{"formula": "LiMgPt", "sg": "F-43m", "xc": "DFT-r2SCAN", "ρ [g cm⁻³]": 6.71, "cohesive energy [eV/atom]": 3.42, "DOS at the Fermi level [per eV per atom]": 0.485}
{"formula": "NiSO4 (nickel sulfate)", "sg": "Cmcm", "xc": "r²SCAN+rVV10", "formation enthalpy [eV/atom]": -1.5, "observed": "formation enthalpy -213.6 kcal/mol (298 K, dissociation pressure)"}
{"formula": "K2YScO4", "sg": "P2/c", "xc": "DFT-r2SCAN", "ion-clamped dielectric constant": 3.47, "wavenumber of the lowest optical phonon at the Γ point [cm-1]": 113, "top of the phonon spectrum at Γ with the LO–TO correction applied [cm-1]": 582, "lowest polar phonon frequency [cm-1]": 189, "static birefringence Δn(0)": 1.39}
{"formula": "K2MgTa2O7", "sg": "R-3m", "xc": "a calculation of effective masses (r²SCAN on HSE06's structure, without spin-orbit coupling)", "lowest hole effective mass in any crystal direction [m_e]": 2.17, "splitting between the top two valence bands at the VBM [eV]": 0.30, "smallest splitting between the lowest and next conduction bands near the conduction band minimum [eV]": 1.43, "minimum splitting between the top two valence bands near the VBM [eV]": 0.13}